{"compound": "bare (110)-oriented tungsten surface", "system": "surface W atom (bonded to 10 W, and to Al of the adsorbate; level with the adsorbate-free surface's top heavy atom; one of 3 alike) beside the adsorbed product of the step AlMe* → Al* + Me* (earlier: AlMe3 monomer dissociates at its bond to Me, then the fragment gives Me to the face), adsorbate coverage of 0.88 per nm²", "method": "RPBE ΔSCF on r²SCAN+rVV10 geometries", "remark": "its lab check passed, but had no case like this; the product may have lower forms", "W 4f7/2 binding energy (referenced to the Fermi level, calibrated to one measured line) [eV]": 30.98, "tungsten 4f7/2 core-electron binding energy shift (ΔCEBE) from the same level in the substrate [eV]": -0.41}